DFT results

Formula  Symmetry  Method  Remark  Fe5Pt4Ni–Fe5Ag4Ni mixing energy (Pmmm endmembers as reference) [meV/atom]
Fe5Ag2Pt2Ni  Pmm2, no. 25  EAM (force field)  doubtful: the cell and its end members may not have kept one structure  55.4